{"formula": "NO2ScSi", "sg": "Imma", "xc": "TM", "remark": "doubtful: it includes the strain energy of another functional's geometry", "formation enthalpy [eV/atom]": -2.4}
{"formula": "CoTeY3", "sg": "P2_1/m", "xc": "PBEsol", "formation enthalpy [eV/atom]": -0.7}